{"formula": "hexagonal SnCsCO3F", "sg": "P-6m2", "xc": "DFT (LDA)", "calculated minimum vertical band gap [eV]": 2.792}
{"formula": "cubic AlIrMnTa", "sg": "F-43m", "case": "[111] axis strained by +1.5%, remaining dimensions unchanged", "xc": "DFT-HSE06", "calculated minimum vertical band gap [eV]": 1.454, "E_strain [meV atom⁻¹]": 4.562, "uniaxial stress σ (positive in tension) [GPa]": 6.828}